Computed values

r2SCAN+rVV10 predicts that a (100) slab of C$_{36}$N$_{2}$S$_{5}$ in C2, no. 5 has a specific surface energy of 0.16 J m-2.

PBEsol+DMFT at 600 K with a fixed double counting predicts that Mn2MoGe in Fm-3m (double counting: fixed, bands: pbesol, kelvin: 600) has a magnetic-ion PDOS normalized to the total DOS at the poorer DMFT gap edge (0 when the gap is absent or determined by a wide band) of 0.00 %.

r2SCAN+rVV10 predicts that germanium tetrabromide (GeBr$_{4}$) in P-1, no. 2 (spin polarisation off) has an enthalpy of formation of -0.66 eV/atom.

r2SCAN meta-GGA gives CuAgC in P-3, no. 147 an enthalpy of formation of 0.05 eV/atom.